First-principles data

When one impact of a neutral 30 eV Ar atom on (0001) plane of graphite (incident along the normal, on a line that passes 0.08 Å from C at the top and 1.36 Å from C at the top, slab at 0 K, at the moment of the greatest force on the projectile) is calculated with r²SCAN (remark: not checked against measurements; one trajectory, not a mean), the potential energy (relative to the slab at rest and the projectile far away) is 15.48 eV.
When Co at the Si position (Co_Si) in 4H-silicon carbide (4H polytype, charge -1, spin 2, on the hexagonal site of Si, about Cs symmetry, nucleus: Co with 4 C at 1.98 to 2.00 Å, part of the defect and with the most spin) is calculated with PBEsol on HSE06 geometries (remark: transition-metal guests' couplings missed their lab check; the ground state is unsure; not a gapped ground state in this method; the orbital term is left out, and may be large), the isotropic ⁵⁹Co hyperfine coupling a is -58.9 MHz and the axial ⁵⁹Co hyperfine coupling b (A∥ = a + 2b) is 10.5 MHz.
We ran r²SCAN ΔSCF on r²SCAN+rVV10 geometries on a C atom (in C3H11AlN; bonded to 3 H and N; one of 3 alike) of reacted AlH3(NMe3) (split into C3H11AlN (on Cu) and H (on Cu)) on bare Cu(111) (coverage 1.14 per nm²) (remark: its lab check passed, but had no case like this; other products may be lower; the hole is probably overscreened in this small cell) and found that its core-level C 1s binding energy (from the Fermi level, calibrated to one measured line) is 286.99 eV.
When the reaction O-H* + HfCpCl3 → O-HfCl3* + CpH (HfCpCl3 = trichloro(cyclopentadienyl)hafnium) at a full inhibitor layer of (dimethylamino)trimethylsilane (bound by SiMe3(NMe2) + H* → SiC3H9* + C2H7N; 2.8 per nm²), less one molecule per cell, on non-crystalline SiO₂ with 4.1 surface OH groups per square nanometer (1.45 nm² slab cell, gas phase at 10 Pa) is calculated with transition-state theory on optB88-vdW//r²SCAN+rVV10 (remark: not checked against measurements; one patch of a glass that a learned potential made; the slab has a lower form; with estimated vibrations), the log10 of the net rate per site in s⁻¹, ignoring competing reactions (150 °C) is -7.9, the log10 of the net rate per site in s⁻¹, ignoring competing reactions (250 °C) is -6.9 and the log10 of the net rate per site in s⁻¹, ignoring competing reactions (350 °C) is -6.2.
We ran rev-vdW-DF2 on adsorbed TiBr₄ + adsorbed H → adsorbed TiBr₃ + adsorbed HBr on Si-terminated C54-TiSi₂(111) (remark: this method puts whole depositions too far uphill) and found that its reaction energy (each species adsorbed separately) is 0.95 eV.
When the surface reaction CCHCHCHCCC(ads) + O(ads) → CCCHCHCCC(ads) + OH(ads) on Mo(110) is calculated with RPBE//rev-vdW-DF2 (remark: not checked against measurements), the reaction energy (each species adsorbed separately) is 0.66 eV.
When Se-substitutional H in freestanding ML 1T-PtSe₂ is calculated with HSE06 (remark: such values missed their lab check), the transition level above valence band (+1/0) is 0.57 eV, the transition level below conduction band (+1/0) is 1.41 eV, the transition level relative to the vacuum level (+1/0) is -5.57 eV, the transition level above valence band (0/-1) is 1.28 eV, the transition level below conduction band (0/-1) is 0.70 eV and the transition level relative to the vacuum level (0/-1) is -4.85 eV.
We ran CCSD(T)//PBE0-D3(BJ) on the gas-phase reaction AlH2(NHMe) → AlH3 + HN=CH2 (remark: not checked against measurements; the saddle lies below the separated products) and found that its activation enthalpy at 298 K (one step) is 165.0 kJ/mol.